DFT results

crystal; space group; functional; result
orthorhombic Ba-Pt-In compound BaPtIn2; Cmcm; DFT-r2SCAN; "hyperbolic bandwidth 0.00 eV; chroma 3; CIE 1976 lightness (L*) 77; a* 2; color coordinate b* 2; lowest plasma energy E_p over electric-field directions 3.47 eV"
rhombohedral thallium tantalum sulfide Tl2Ta3S6; R32; r2SCAN+rVV10; "hyperbolic bandwidth 0.33 eV; chroma 10; CIE 1976 lightness (L*) 59; a* 0.00; color coordinate b* -10; lowest plasma energy E_p over electric-field directions 0.25 eV"
cubic Pd-Ga compound PdGa; P213; DFT-r2SCAN; "hyperbolic bandwidth 0.00 eV; chroma 9; CIE 1976 lightness (L*) 82; a* -6; color coordinate b* 7; lowest plasma energy E_p over electric-field directions 4.71 eV"
rhombohedral Mg-Ir compound MgIr6; R-3; DFT-r2SCAN; "hyperbolic bandwidth 0.00 eV; chroma 2; CIE 1976 lightness (L*) 89; a* 0.00; color coordinate b* 2; lowest plasma energy E_p over electric-field directions 3.89 eV"
orthorhombic Ba-Zn compound BaZn2; Imma; r2SCAN+rVV10; "hyperbolic bandwidth 0.00 eV; chroma 5; CIE 1976 lightness (L*) 79; a* 0.00; color coordinate b* -5; lowest plasma energy E_p over electric-field directions 3.39 eV"
cubic scandium tin boride Sc3SnB; Pm-3m; r2SCAN+rVV10; "hyperbolic bandwidth 0.00 eV; chroma 5; CIE 1976 lightness (L*) 73; a* 1; color coordinate b* -4; lowest plasma energy E_p over electric-field directions 1.61 eV"
ZrP2; Pnma; DFT-r2SCAN; "hyperbolic bandwidth 0.00 eV; chroma 3; CIE 1976 lightness (L*) 74; a* 0.00; color coordinate b* -3; lowest plasma energy E_p over electric-field directions 1.57 eV"
tetragonal K-Cd-Sn compound KCdSn3; I4mm; DFT-r2SCAN; "hyperbolic bandwidth 1.01 eV; chroma 12; CIE 1976 lightness (L*) 72; a* 2; color coordinate b* -11; lowest plasma energy E_p over electric-field directions 1.79 eV"
CaGeAs; Cmcm; DFT-r2SCAN; "hyperbolic bandwidth 1.33 eV; chroma 2; CIE 1976 lightness (L*) 59; a* 0.00; color coordinate b* -2; lowest plasma energy E_p over electric-field directions 1.42 eV"
rhombohedral barium nitride Ba2N; R-3m; DFT-r2SCAN; "hyperbolic bandwidth 0.33 eV; chroma 5; CIE 1976 lightness (L*) 60; a* -4; color coordinate b* -2; lowest plasma energy E_p over electric-field directions 0.60 eV"
cubic hafnium indium carbide Hf3InC; Pm-3m; DFT-r2SCAN; "hyperbolic bandwidth 0.00 eV; chroma 11; CIE 1976 lightness (L*) 73; a* -1; color coordinate b* -11; lowest plasma energy E_p over electric-field directions 3.48 eV"
rhombohedral Zr2AsTe2; R-3m; DFT-r2SCAN; "hyperbolic bandwidth 0.03 eV; chroma 4; CIE 1976 lightness (L*) 69; a* 3; color coordinate b* -2; lowest plasma energy E_p over electric-field directions 2.34 eV"
cubic Ca-Hg-In compound CaHgIn6; Fm-3m; DFT-r2SCAN; "hyperbolic bandwidth 0.00 eV; chroma 3; CIE 1976 lightness (L*) 94; a* -1; color coordinate b* 3; lowest plasma energy E_p over electric-field directions 7.08 eV"
PdIn; Pm-3m; DFT-r2SCAN; "hyperbolic bandwidth 0.00 eV; chroma 1; CIE 1976 lightness (L*) 71; a* 1; color coordinate b* 0.00; lowest plasma energy E_p over electric-field directions 8.00 eV"
Nb3Sb; Pm-3n; DFT-r2SCAN; "hyperbolic bandwidth 0.00 eV; chroma 3; CIE 1976 lightness (L*) 80; a* -3; color coordinate b* 1; lowest plasma energy E_p over electric-field directions 2.43 eV"
cubic sodium cadmium antimonide NaCdSb; F-43m; DFT-r2SCAN; "hyperbolic bandwidth 0.00 eV; chroma 4; CIE 1976 lightness (L*) 69; a* 3; color coordinate b* 1; solar absorptivity of a planar surface 59 %"